F/Si(111) at +1% strain; VASP (PBE); grafting energy E_graft: -0.847 eV per site